First-principles data

SrCaPt2Zn2 in P-3m1 / r²SCAN / R at λ = 450 nm 50 % / R at λ = 550 nm 53 % / R at λ = 633 nm 49 % / R at λ = 650 nm 49 %